DFT results

Crystal	Symmetry	System	Method	Remark	Result
tetragonal Sn$_{5}$AgSb$_{4}$(100) surface	I4/mmm	6.0 Å film	DFT-HSE06	-	work function φ 4.30 eV
tetragonal Cu$_{5}$Pt$_{4}$(100) surface	I4/mmm	7.9 Å film	DFT-HSE06	-	computed band gap 0.00 eV
Zr2Ge	P4/nmm	(100) surface, 9.8 Å film	DFT-PBEsol	-	computed band gap 0.00 eV
chalcopyrite AlAgTe$_{2}$	-	indium atom occupying a silver lattice site (In$_{\mathrm{Ag}}$), 1 in 8	DFT-r2SCAN	-	lattice parameter a 6.489 Å; unit-cell edge length c 12.01 Å; mean distance between the dopant and its 4 nearest neighbours 3.124 Å; change in cell volume per atom 2.869 %
tetragonal BiIn	P4/nmm	-	vdW-DF-cx	-	density of states N(E) averaged over approximately E$_{F}$ ± 0.4 eV 0.354 states/eV per atom
monoclinic Sn$_{3}$Si$_{4}$C$_{3}$	Cm	neutral silicon monovacancy (V$_{\mathrm{Si}}$) (next to 3 Si), 30-atom cell, from the pure elements	DFT-r2SCAN	-	defect formation energy 1.26 eV
trigonal TiNb$_{2}$SiC$_{4}$	P3m1	-	DFT-PBEsol	-	density of states N(E) averaged over approximately E$_{F}$ ± 0.4 eV 0.430 states/eV per atom
trigonal CoFe$_{3}$Mn$_{6}$Ge$_{6}$	P312	-	MACE-MPA-0 (machine-learned potential)	-	formation enthalpy -0.12 eV/atom
A15 SnNb$_{3}$	Pm$\bar{3}$n	antimony atom occupying a tin lattice site (Sb$_{\mathrm{Sn}}$), 1 in 8	DFT-HSE06	-	substitution energy -0.72 eV
trigonal TeP$_{2}$O$_{6}$ClF	P3	-	DD-PBE0	-	computed band gap 6.47 eV
orthorhombic TaCa$_{2}$Na$_{3}$O$_{6}$(001) surface	Fddd	9.8 Å film	DFT-HSE06	-	conduction band minimum below the vacuum level 0.84 eV
HfTaNb4B8	C2/m	-	OFR2	-	formation enthalpy -0.85 eV/atom
orthorhombic Al$_{6}$Ni$_{4}$CoRh	Pmm2	-	DFT-PBEsol	-	density of states N(E) averaged over approximately E$_{F}$ ± 0.4 eV 0.492 states/eV per atom; spin polarization ratio near the Fermi energy -0.47 %; largest atomic spin magnetic moment 0.300 μ_B
tetragonal Mo$_{4}$V$_{5}$	I4/mmm	-	MACE-MPA-0 (machine-learned potential)	-	B$_{0}$ 246 GPa
orthorhombic ScYN$_{2}$	Pmm2	antimony atom occupying a nitrogen lattice site (Sb$_{\mathrm{N}}$) (site 6 of 8), 1 in 16	r2SCAN+D3(BJ)	-	computed HOMO-LUMO gap 0.168 eV
rhombohedral Ni$_{4}$Pt$_{3}$	R$\bar{3}$m	iridium atom occupying a platinum lattice site (Ir$_{\mathrm{Pt}}$) (next to 3 Ni and 9 Pt), 8.33% Ir	DFT-r2SCAN	-	density of states N(E) averaged over approximately E$_{F}$ ± 0.4 eV 0.981 states/eV per atom; spin polarization ratio near the Fermi energy -44.43 %; M$_{tot}$ per cell 15.42 μ_B; largest atomic spin magnetic moment 1.006 μ_B
orthorhombic ZnCd$_{4}$Se$_{2}$Te$_{3}$(010) surface	Imm2	8.8 Å film	sX-LDA	-	ionization energy 5.93 eV
orthorhombic Mg$_{2}$RaS$_{3}$(010) surface	Immm	13.0 Å film	r2SCAN+D4	-	surface energy σ 0.57 J m⁻²
tetragonal CuNb$_{3}$	P4/nmm	neutral copper antisite on the niobium site (Cu$_{\mathrm{Nb}}$) (next to 1 Cu and 13 Nb), 32-atom cell, Cu-rich	DFT-HSE06	doubtful: it includes the strain energy of another functional's geometry	defect formation energy 0.89 eV
monoclinic SnPt$_{4}$Zr$_{4}$GeSi$_{2}$	Pm	-	DFT-r2SCAN	-	electron effective mass 1.05 mₑ
hexagonal Ga$_{6}$Pd$_{4}$Ca	P$\bar{6}$m2	gold atom occupying a palladium lattice site (Au$_{\mathrm{Pd}}$) (9-fold site), 1 in 12	MACE-MPA-0 (machine-learned potential)	-	substitution energy 0.71 eV
monoclinic Cd$_{2}$CaSrP$_{3}$	Cm	-	PET-OMAD-S (machine-learned potential)	-	volume 22.6 Å³ per atom
monoclinic Sb$_{4}$Se$_{3}$Te$_{3}$	Cm	iodine atom occupying a tellurium lattice site (I$_{\mathrm{Te}}$) (site 2 of 3), 1 in 9	rVV10	-	lattice parameter a 7.504 Å; b 4.286 Å; unit-cell edge length c 19.65 Å; mean distance between the dopant and its 3 nearest neighbours 3.265 Å; change in cell volume per atom 1.173 %
Pb6Sn2Se7Te	Pm	-	DFT-HSE06	-	computed widest gap in the density of states around E$_{F}$ 0.655 eV; computed HOMO-LUMO gap 0.655 eV
CaPdSeO6	P312	neutral H interstitial, 27-atom cell	DFT-r2SCAN	-	M$_{tot}$ per cell 1 μ_B; largest atomic spin magnetic moment 0.587 μ_B
VWB2	Amm2	-	DFT-r2SCAN	-	density of states N(E) averaged over approximately E$_{F}$ ± 0.4 eV 0.406 states/eV per atom
monoclinic Pt$_{2}$CoGe$_{4}$(010) surface	C2/m	8.3 Å film	DFT-PBEsol	-	work function φ 4.62 eV
TiMoAlN	P63mc	Sb substituting for Mo, 1 in 8	PET-OMAD-S (machine-learned potential)	-	substitution energy 3.60 eV
tetragonal Ga$_{2}$Ca$_{2}$Sr	P4/mbm	-	DFT-PBEsol	-	B$_{0}$ 30 GPa
tetragonal In$_{5}$RhCe	P4/mmm	gold atom occupying a rhodium lattice site (Au$_{\mathrm{Rh}}$), 1 in 4	DFT-r2SCAN	doubtful: it includes the strain energy of another functional's geometry	substitution energy 0.89 eV
tetragonal CuScMg$_{2}$	I4/mmm	-	PET-OMat-S (machine-learned potential)	-	C$_{44}$ 37.19 GPa; Hill-averaged Poisson ratio 0.287; longitudinal sound speed in the polycrystalline material 5.175 km/s; transverse elastic wave velocity in the polycrystal 2.827 km/s; Debye temperature (elastic) 347.7 K
HfSTe	Pm	sheet, 1 layer	rev-vdW-DF2	doubtful: the cells may differ in a second way, such as a distortion that only some of them made, so their differences needn't come from the stated change	energy of cleavage 0.28 J m⁻²